First-principles data

- a single Zn adatom on Al(111): transition-state theory on r2SCAN+rVV10 (remark: this method missed its lab check on barriers; only a scale, as the barrier is under 3 kT) single-path hopping rate in the most favorable direction at 25 °C 1.4e+11 s⁻¹, single-path hopping rate in the most favorable direction at 100 °C 2.2e+11 s⁻¹, single-path hopping rate in the most favorable direction at 250 °C 3.9e+11 s⁻¹, single-path hopping rate in the most favorable direction at 400 °C 5.3e+11 s⁻¹
- a single Co adatom on Cu(111) with Co in a quarter of its top layer: transition-state theory on r2SCAN+rVV10 with PBEsol's prefactor (remark: not checked against measurements; the saddle is unconfirmed; the added element's arrangement is assumed; only a scale, as the barrier is under 3 kT) single-path hopping rate in the most favorable direction at 400 °C 1.4e+11 s⁻¹
- a single Mn adatom on Ti(0001) under 1.5% of biaxial compression: transition-state theory on PBEsol (remark: not checked against measurements; the adatom is metastable, as it's lower once it enters or rearranges the surface; a lower route may have been missed; the program warned about an electronic state; functionals disagree on its spin; only a scale, as the barrier is under 3 kT) single-path hopping rate in the most favorable direction at 250 °C 3.2e+11 s⁻¹, single-path hopping rate in the most favorable direction at 400 °C 5.9e+11 s⁻¹
- isolated Cu adatom on a pseudomorphic Ru monolayer on W(110): transition-state theory on r2SCAN+rVV10 with PBEsol's prefactor (remark: not checked against measurements; the search for paths was incomplete; a lower route may have been missed; the slab's magnetism may be an artefact; the clean slab's structure differs between functionals; the added element's arrangement is assumed) single-path hopping rate in the most favorable direction at 25 °C 4.4 s⁻¹, single-path hopping rate in the most favorable direction at 100 °C 1100 s⁻¹, single-path hopping rate in the most favorable direction at 250 °C 620000 s⁻¹, single-path hopping rate in the most favorable direction at 400 °C 2e+07 s⁻¹